Simulation summary

Task: estimate the RPBE result for Co diffusion along the (10-12)[1-210] symmetric tilt grain boundary in hcp Ru (remark: the same calculation in r2SCAN missed its lab check; may depend on the cell's width).
Answer: change in diffusion activation energy from bulk to boundary (direction of lowest activation energy) -0.94 eV and activation enthalpy of s·δ·D_gb relative to volume diffusion, lowest-energy direction -1.40 eV